[PET-MAD-S 1.6 (machine-learned potential)] Y2La4Pd3Pt3 [I4/mmm]: ΔH_f = -1.03 eV/atom
[MACE-MPA-0 (machine-learned potential)] cubic Nb₃Hf [Fm3̄m, #225]: lowest zone-center optical phonon frequency (negative if imaginary) = 76.88 cm⁻¹
[PBEsol] Ti5SnIn2O2 [I4/mmm]: density of states within about 0.4 eV of the Fermi energy = 0.827 states/eV per atom, largest normal-mode wavenumber at the simulation cell's Brillouin-zone center = 546.3 cm⁻¹
[HISS] monoclinic GaCd₂AgSe₃S [Cm, #8]: theoretical electronic band gap = 2.00 eV
[r2SCAN] C54 TiGe2 [Fddd], -1% biaxial strain in the (100) plane: lowest zone-center optical phonon frequency (negative if imaginary) = 96.17 cm⁻¹
[MS-B86bl] LaRu2SiAs [I4mm], -1% biaxial strain in the (001) plane: theoretical electronic band gap = 0.00 eV
[r2SCAN] cubic InHgSc₂ [Fm3̄m, #225]: theoretical electronic band gap = 0.00 eV
[LDA] monoclinic CdZnMg₄O₆ [C2/m, #12]: ΔH_f = -2.59 eV/atom